DFT-PBEsol gives neutral interstitial C (C_i) in ReRuB4 (#187) (24-atom cell, μi = μi(pure element)) a defect formation energy of 5.5 eV. DFT-r2SCAN gives a neutral As vacancy (V_As) in In3As2Sb (#119) (30-atom cell, μi = μi(pure element)) (remark: doubtful: it includes the strain energy of another functional's geometry) a defect formation energy of 2.8 eV. PET-OMAD-S (machine-learned potential) gives a neutral In-on-Sb antisite in Ni2CuInSb (P3m1) (30-atom cell, from the pure elements) a defect formation energy of 0.2 eV. DFT-PBEsol gives a neutral Sn vacancy (V_Sn) (site 2 of 2) in SnGe2 (#156) (24-atom supercell, Sn-rich conditions) a defect formation energy of 1.8 eV. DFT-PBE predicts that neutral interstitial H (H_i) in ordered Ga0.6Al0.4P0.4As0.6 (#160) (30-atom cell, μi = μi(pure element)) has a defect formation energy of 1.8 eV. DFT (LDA) predicts that neutral interstitial Li (Li_i) in calcite CaCO3 (40-atom cell, μi = μi(pure element)) (remark: doubtful: it includes the strain energy of another functional's geometry) has a defect formation energy of 0.8 eV. PET-OMat-S+D3(BJ) (machine-learned potential) predicts that a neutral S vacancy (V_S) (next to 3 Mo) in ordered W0.5Mo0.5SSe (#156) (24-atom cell, μi = μi(pure element)) has a defect formation energy of 3.6 eV. PET-MAD-S 1.6 (machine-learned potential) predicts that a neutral La vacancy (next to 2 Bi and 4 Sb) in La4BiSb3 (Pm-3m) (32-atom cell, from the pure elements) has a defect formation energy of 5.1 eV.